## substitutional chlorine impurity (Cl_O) in amorphous InGaZnO<sub>4</sub>, O site originally coordinated by Ga (1.92 Å) and three Zn (1.94, 1.99 and 2.06 Å)
DD-PBE0 results
remark: a learned potential made the glass; not checked against measurements; one site in one model
Fermi level, counted upwards from the conduction band minimum, at which the ion takes two electrons and parts into a neutral O vacancy and a distant ion (charge +1): 0.63 eV